Simulation summary

Cs4I3F (#221) by PBE0 (remark: doubtful: it includes the strain energy of another functional's geometry) → energy of mixing from CsF and CsI in the Fm-3m structure 126.6 meV/atom
SrZnO2 (Cmcm) by DFT-LDA → energy of formation -2.5 eV per atom
CsScTe2 (#194) by DFT (PBEsol) → energy of formation -1.2 eV per atom
GaAl2As3 (#119), biaxial ε∥ = -2.4%, (110) plane by DFT (r2SCAN) → theoretical band gap 1.6 eV